First-principles data

Task: estimate the rev-vdW-DF2 result for the band of the bend of OH bonded to Si (mixed with the Si-O stretch of OH bonded to Si; motion of the slab's own bonds; one mode per cell) at the reacting site before the step O-SiMe3* + ZrCp(NMe2)3 → O-Zr(C5H5)(NMe2)2* + SiMe3(NMe2) (earlier: SiMe3(NMe2) binds at O-H and loses NMe2 as HNMe2) on Q³ α-cristobalite SiO2(101) surface (4.9 SiOH nm⁻²) (simulation cell of 1.6 nm²) (remark: such values missed their lab check in r2SCAN+rVV10).
Answer: harmonic normal-mode frequency 974 cm⁻¹

Q: What does r²SCAN+rVV10 give for the band of the wag of NH2 bonded to Al (mixed with the rock of NH2 bonded to Al; the 2nd highest in wavenumber of 4 such; 2 modes per cell) on AlN(0001) surface with 75% of the surface Al sites terminated by NH2 and 25% by NH3 (simulation cell of 1.0 nm²) (remark: the slab has an unscreened polarization field)?
A: The ω_harm (intensity-weighted mean) is 706 cm⁻¹.